Simulation summary

1. zinc-blende indium phosphide, interstitial Ni, uncharged: r2SCAN + T-matrix (remark: not checked against measurements) resonance frequency for phonon scattering 1.3 THz
2. wurtzite aluminum nitride (space group P63mc, hexagonal), Cr-for-Al substitution, net charge: +1, number of unpaired electrons: 2: PBEsol (partly with r2SCAN force constants) + T-matrix (remark: not checked against measurements; the defect's scattering is probably a little low; a weak resonance can come from the cell's size; leaves out scattering by the defect's spin or reorientation) resonance frequency for phonon scattering 5.3 THz
3. 4H-silicon carbide, Ti-for-C substitution, 4H phase, off-center Ti_C(h) in the +2 charge state, akin to a vacancy-interstitial complex: r2SCAN + T-matrix (remark: not checked against measurements; the defect's scattering is probably a little low; a weak resonance can come from the cell's size) resonance frequency for phonon scattering 4.9 THz
4. zinc-blende GaAs (space group F-43m), P on Ga's site, charge +2: r2SCAN + T-matrix (remark: not checked against measurements; the defect's scattering is probably a little low; a weak resonance can come from the cell's size) resonance frequency for phonon scattering 3.5 THz
5. diamond-cubic Ge (space group Fd-3m), Pd on Ge's site, neutral: r2SCAN + T-matrix (remark: not checked against measurements; the change in the bonds probably reaches beyond the atoms calculated; rough, as its electronic state depends on the k-points; rough, as an atom is too loosely held to be harmonic; rough, as its distortion may be an artifact of one k-point) resonance frequency for phonon scattering 0.69 THz
6. MgO (space group Fm-3m), S on O's site, neutral: PBEsol (partly with r2SCAN force constants) + T-matrix (remark: not checked against measurements) resonance frequency for phonon scattering 6.6 THz
7. cubic diamond (carbon), substitutional Cr impurity, charge state 0, 2 unpaired spins: PBEsol (partly with r2SCAN force constants) + T-matrix (remark: not checked against measurements; leaves out scattering by the defect's spin or reorientation; from a small supercell, whose images affect the defect strongly) resonance frequency for phonon scattering 6.8 THz
8. beta-silicon nitride, Cr-for-Si substitution, charge state 0, 2 unpaired spins: HSE06 (partly with r2SCAN force constants) + T-matrix (remark: not checked against measurements; leaves out scattering by the defect's spin or reorientation; this method makes the pure crystal's conductivity far too high) resonance frequency for phonon scattering 5.3 THz
9. wurtzite gallium nitride, La-for-Ga substitution, uncharged: r2SCAN + T-matrix (remark: not checked against measurements) resonance frequency for phonon scattering 2.5 THz
10. hexagonal indium nitride, Ga-for-In substitution, uncharged: r2SCAN + T-matrix (remark: not checked against measurements) resonance frequency for phonon scattering 4.9 THz
11. c-boron arsenide, Ga-for-B substitution, uncharged: HSE06 (partly with r2SCAN force constants) + T-matrix (remark: not checked against measurements) resonance frequency for phonon scattering 3.6 THz
12. diamond cubic silicon (space group Fd-3m, cubic), substitutional Br impurity, defect charge of +1: HSE06 (partly with r2SCAN force constants) + T-matrix (remark: not checked against measurements; rough, as its electronic state depends on the k-points) resonance frequency for phonon scattering 2.0 THz